chalcopyrite InAgS₂ [I-42d], substitutional Ga on the In site, 1/10 substitution by HSE06 hybrid DFT => calculated maximum gap around the Fermi energy 1.563 eV, calculated HOMO-LUMO energy gap ΔEHL 1.563 eV; vs experiment: undoped InAgS2 (chalcopyrite, I-42d): band gap = 1.9 eV
CuCr₂Ti₂Te₈ [Imm2] by SevenNet-l3i5 (machine-learned potential) => bulk modulus B0 32 GPa
Al₂GaB₂N₅ [Imm2], substitutional Si on the Ga site, 1/5 substitution by r2SCAN meta-GGA => lattice parameter b 14.25 Å
AlMg₂NaSe₂S₂ [Fmm2] by r2SCAN meta-GGA (remark: doubtful) => harmonic average of the effective mass of holes over crystal directions 1.884 m_0
IrTaTi₂ [P4/mmm] by HSE06 hybrid DFT (remark: doubtful: it includes the strain energy of another functional's geometry) => formation energy -0.60 eV/atom
ReLi₂Br₆ [P-31m], ultrathin sheet, 2L by rVV10 (remark: not the ground state) => cleaving energy 0.26 J/m2
Al₇P₂As₅ [Cm], neutral vacant Al site (site 5 of 7), calculated in a cell of 42 atoms by r2SCAN meta-GGA => mean radial displacement of the defect's first coordination shell (positive outward) -0.092 Å, largest host-atom relaxation distance 0.217 Å
BaScAuSe3 [P21/m], (010) surface, 8.1 Å film by GGA-PBEsol => calculated band gap 1.46 eV
Cd₅MgS₂Se₄ [R3], neutral vacant S site (next to 4 Cd), supercell size: 24 atoms, reference: pure elements by r2SCAN+D3(BJ)-ATM => E_f 3.31 eV
SnAuPd₂ [P4/mmm], substitutional Ga on the Sn site, 1/8 substitution by HSE06 hybrid DFT (remark: doubtful: it relaxed to a cell whose proportions differ from the given one's by over 8%) => substitution energy E_sub -0.24 eV
Al₂Ag₃Sr [P6/mmm], substitutional La on the Sr site, doped with 25% lanthanum by r2SCAN meta-GGA => unit cell dimension a 5.796 Å, lattice parameter c 4.240 Å, mean distance between the dopant and its 18 nearest neighbours 3.491 Å, relative change in volume per atom -0.451 %
Pt₂Hf₂Se₅Te₃ [Pm], neutral vacant Pt site (next to 3 Se and 3 Te), calculated in a cell of 24 atoms by GGA-PBEsol => electronic DOS in a window of about ±0.4 eV centered on the Fermi energy 0.267 states/eV per atom